Simulation summary

CaCuO2 (Cmcm) by r²SCAN+U => magnitude of e²qQ/h at the Cu site 14.0 MHz, highest zero-field quadrupole resonance frequency of the Cu nuclei 7.43 MHz